DFT results

Q: What does rev-vdW-DF2//r2SCAN+rVV10 give for the reaction O-H* + MoO2Cl2 → O-MoO2Cl* + HCl (first ligand exchange) on hexagonal La2O3(0001) hydroxylated to 10.0 OH/nm² (1.20 nm² cell) (remark: not checked against measurements)?
A: The ΔE_rxn from the separated reactants to the separated products is -1.26 eV, the energy of the separated products relative to the separated reactants, at the best site found is -1.46 eV, the reaction energy ΔE, separated reactants → adsorbed products (before desorption) is -1.54 eV and the desorption energy of the gaseous product is 0.29 eV.

Task: estimate the rev-vdW-DF2//r2SCAN+rVV10 result for the reaction O-H* + O-Si(nPr)Cl2* → (O)2Si(nPr)Cl* + HCl (later ligand exchange; following O-H* + Si(nPr)Cl3 → O-Si(nPr)Cl2* + HCl; the grafted Si is bonded to one O of the surface) on OH-terminated amorphous SiO2 (4.1 OH/nm²) (1.45 nm² cell) (remark: not checked against measurements; one patch of a glass that a learned potential made).
Answer: energy of reaction to the separated products 0.56 eV, E_rxn, adsorbed final state, no desorption 0.28 eV and desorption energy of the gaseous product 0.28 eV

Q: What does optB88-vdW//rev-vdW-DF2 give for SiClF2* dissociation into SiClF* and F* on the Si-terminated C49-TiSi2(021) surface (a < c < b) (remark: not checked against measurements)?
A: The energy change of the surface reaction, each species adsorbed on its own is 0.09 eV.

Q: What does r2SCAN+rVV10//rev-vdW-DF2 give for *TaCl5 + *AlCl3 → *AlCl4 + *TaCl4 on Al-terminated Al3Ta(110) (remark: this method puts whole depositions too far uphill; the program warned about an electronic state)?
A: The energy change of the surface reaction, each species adsorbed on its own is -0.69 eV.

Q: What does RPBE//r2SCAN+rVV10 give for the reaction Mo(NMe2)4 → Mo(NMe2)3* + NMe2* (Mo(NMe2)4 = tetrakis(dimethylamido)molybdenum) on bare Ru(0001) (1.01 nm² cell) (remark: not checked against measurements)?
A: The E(adsorbed products) − E(separated reactants) is -0.85 eV.

Q: What does optB88-vdW//r2SCAN+rVV10 give for the reaction Ge-H* + BuSH → Ge-SBu* + H2 (BuSH = butanethiol) on Si0.5Ge0.5(100), with OH on each dimer's Si and H on its Ge, on alternate sides of the row (1.22 nm² cell) (remark: not checked against measurements; one random arrangement of the alloy)?
A: The E(adsorbed products) − E(separated reactants) is -1.05 eV, the ΔE_rxn (separated reactants → separated products) is -0.97 eV and the desorption energy of the gaseous by-product is 0.08 eV.

Q: What does r2SCAN+rVV10//rev-vdW-DF2 give for the reaction AlH(CH3)2* → AlH(CH3)* + CH3* on Al-terminated θ-CuAl2(001) precovered with 15.7 Al per nm² (1.46 nm² cell) (remark: this method puts whole depositions too far uphill)?
A: The energy change of the surface reaction, each species adsorbed on its own is -0.19 eV.

Q: What does RPBE//rev-vdW-DF2 give for the reaction SiF2CH3* → CH3* + SiF2* on Si-terminated CoSi2(111) (remark: not checked against measurements)?
A: The energy change of the surface reaction, each species adsorbed on its own is 0.23 eV.